Calculated properties

## monoclinic HfO2 [P21/c], Al on Hf's site, net spin 1 μB at charge 0 and 0 μB at charge -1
HSE results
remark: the same atoms are lower as another defect; the host also self-traps holes; from an extrapolated curve; such barriers missed their lab check, and real ones can be far lower
hole capture barrier E_b (classical, CCD, initial charge state q = -1): 0.02 eV
nonradiative hole capture barrier in the Marcus approximation, charge state -1 before capture: 0.03 eV